DFT results

monoclinic HfO2 [P21/c], Cr on Hf's site, charge 0, spin 1, about C1 symmetry, nucleus: O with 3 Hf at 2.06 to 2.12 Å, 2.76 Å from the atom with the most spin
functional: r2SCAN on HSE06 geometries
nuclear quadrupole coupling constant of ¹⁷O: 2.01 MHz
atomic spin population (Voronoi partitioning): 0.011 electrons

low quartz (silica), F_O-V_Si associate, charge 0, spin 1/2, about C1 symmetry, nucleus: O with 2 Si at 1.61 to 1.62 Å, 2.52 Å from the atom with the most spin
functional: r2SCAN on HSE06 geometries
nuclear quadrupole coupling constant of ¹⁷O: -4.75 MHz
atomic spin population (Voronoi partitioning): 0.065 electrons

HfZrO4 [Pc], N on O's site, polar orthorhombic phase, Hf and Zr in alternate (001) planes, charge 0, spin 1/2, on the O site with 2 Hf and 1 Zr at a mean 2.11 Å, about C1 symmetry, nucleus: O with 2 Hf at 2.04 to 2.16 Å and 1 Zr at 2.15 Å, 2.67 Å from the atom with the most spin
functional: r2SCAN on HSE06 geometries
remark: this charge is never the stable one
nuclear quadrupole coupling constant of ¹⁷O: 1.57 MHz
atomic spin population (Voronoi partitioning): 0.049 electrons

monoclinic zirconia [P2₁/c, No. 14], Nᵢ center, charge +2, spin 1/2, about C1 symmetry, nucleus: O with 1 N at 1.35 Å and 3 Zr at 2.24 to 2.46 Å, 1.35 Å from the atom with the most spin
functional: r2SCAN on HSE06 geometries
nuclear quadrupole coupling constant of ¹⁷O: -11.4 MHz
atomic spin population (Voronoi partitioning): 0.142 electrons

α-Al2O3 [R-3c], In on Al's site, charge -1, spin 1/2, about C3 symmetry, nucleus: O with 3 Al at 1.80 to 1.90 Å and 1 In at 2.10 Å, 2.1 Å from the atom with the most spin, mean of 3 alike
functional: PBEsol on HSE06 geometries
remark: this charge is never the stable one; the sign means little, as η is near 1
nuclear quadrupole coupling constant of ¹⁷O: 1.69 MHz

beta-gallium oxide, Co_Ga center, charge -1, spin 3/2, on the Ga site with 6 O at a mean 2.00 Å, about Cs symmetry, nucleus: O with 2 Ga at 1.80 to 1.89 Å and 1 Co at 2.05 Å, 2.05 Å from the atom with the most spin, mean of 2 alike
functional: PBEsol on HSE06 geometries
remark: the sign means little, as η is near 1
nuclear quadrupole coupling constant of ¹⁷O: -4.05 MHz

InGaZnO4 [P2/m], interstitial N, Ga and Zn ordered in rows, charge +1, spin 1, about Cs symmetry, nucleus: O with 2 Ga at 1.87 to 2.06 Å and 2 Zn at 1.98 to 1.99 Å, 3.57 Å from the atom with the most spin
functional: r2SCAN on HSE06 geometries
remark: this charge is never the stable one
nuclear quadrupole coupling constant of ¹⁷O: -2.47 MHz
atomic spin population (Voronoi partitioning): 0.018 electrons

B4 zinc oxide, Se_O center, charge +1, spin 1/2, about C1 symmetry, nucleus: O with 4 Zn at 1.92 to 2.00 Å, 3.28 Å from the atom with the most spin
functional: HSE06
nuclear quadrupole coupling constant of ¹⁷O: -1.18 MHz
nuclear quadrupole coupling asymmetry η: 0.28
atomic spin population (Voronoi partitioning): 0.037 electrons
spin-up minus spin-down s occupation in the atom's PAW sphere: 0.001 electrons
p-projected spin magnetization within the atom's PAW sphere: 0.034 electrons